Computed values

| crystal | space group | system | theory | remark | result |
|---|---|---|---|---|---|
| Y-Hg-In compound Y₃Hg₂In | P4/mmm, tetragonal | - | DFT (PBEsol) | - | density of states within about 0.4 eV of the Fermi energy 0.831 states/eV per atom; highest Γ-point phonon frequency of the simulation cell 172.5 cm^-1 |
| CoNiTe2O2 | P4mm | - | LDA+U | - | density of states within about 0.4 eV of the Fermi energy 0.482 states/eV per atom; DOS spin polarization near E_F 19.04 %; largest on-site spin moment 2.177 μ_B |
| calcium magnesium rhodium nitride (CaMg₃Rh₄N₄) | I4/mmm, tetragonal | - | DFT (r2SCAN) | - | density of states within about 0.4 eV of the Fermi energy 0.476 states/eV per atom; highest Γ-point phonon frequency of the simulation cell 781.6 cm^-1; E_mix (ref. CaRhN and MgRhN, both P4/mmm) 48.20 meV/atom |
| Nb₂CN | Imm2, orthorhombic | - | r2SCAN+SOC | - | density of states within about 0.4 eV of the Fermi energy 0.485 states/eV per atom; E_mix (ref. NbN and NbC, both P-6m2) -31.41 meV/atom |
| ordered Hf₁.₅Zr₀.₅ZnN | Cm, monoclinic | - | BEEF-vdW | - | density of states within about 0.4 eV of the Fermi energy 0.434 states/eV per atom |
| Ga2AlSb3 | F222 | - | r2SCAN+SOC | - | density of states within about 0.4 eV of the Fermi energy 0.368 states/eV per atom |
| ZrTi3Mo6Cr2 | R3m | on the lattice of Hf3ZrMo6Cr2 | BEEF-vdW | - | density of states within about 0.4 eV of the Fermi energy 0.809 states/eV per atom |
| Ta-Ir-Ni-Al compound TaIrNiAl | R3m, rhombohedral | - | DFT (r2SCAN) | - | density of states within about 0.4 eV of the Fermi energy 0.652 states/eV per atom; highest Γ-point phonon frequency of the simulation cell 321.8 cm^-1 |
| barium cobalt iridium arsenide (BaCoIrAs₂) | F222, orthorhombic | - | WC | - | density of states within about 0.4 eV of the Fermi energy 0.674 states/eV per atom |
| Ba2PdCuP2 | Amm2 | - | DFT (r2SCAN) | doubtful | density of states within about 0.4 eV of the Fermi energy 0.286 states/eV per atom |
| In-Au-Bi compound InAu₂Bi | P1, triclinic | - | HISS+SOC | - | density of states within about 0.4 eV of the Fermi energy 0.331 states/eV per atom |
| In4Co4BiSb3 | P-43m | +2% uniaxial strain along [110], other dimensions held | DFT (r2SCAN) | - | density of states within about 0.4 eV of the Fermi energy 0.769 states/eV per atom; strain energy 3.584 meV/atom; uniaxial stress (+ tensile, − compressive) 2.820 GPa |
| ordered MnFe₂Al₁.₅In₁.₅ | I4/mmm, tetragonal | - | DFT (r2SCAN) | doubtful: it relaxed to a cell whose proportions differ from the given one's by over 8% | density of states within about 0.4 eV of the Fermi energy 0.530 states/eV per atom; DOS spin polarization near E_F -44.87 %; highest Γ-point phonon frequency of the simulation cell 298.8 cm^-1; largest on-site spin moment 3.491 μ_B; E_mix (ref. MnFe₂Al₃ and MnFe₂In₃, both P4/mmm) 38.34 meV/atom |
| Mg-Ru-In-Ga compound Mg₂RuInGa₂ | C2/m, monoclinic | - | DFT (PBEsol) | - | density of states within about 0.4 eV of the Fermi energy 0.418 states/eV per atom; Voigt–Reuss–Hill shear modulus 49.26 GPa; E_VRH 125.3 GPa; highest Γ-point phonon frequency of the simulation cell 295.6 cm^-1; Poisson's ratio (Voigt–Reuss–Hill average) 0.272; longitudinal sound speed in the polycrystalline material 5.000 km s⁻¹ |
| ordered PtS₀.₅Se₁.₂₅Te₀.₂₅ | P3m1, trigonal | - | DFT (LDA) | - | density of states within about 0.4 eV of the Fermi energy 0.290 states/eV per atom |
| Hf3ScTi4As4 | I4mm | - | hybrid DFT (HSE06) | - | density of states within about 0.4 eV of the Fermi energy 0.411 states/eV per atom |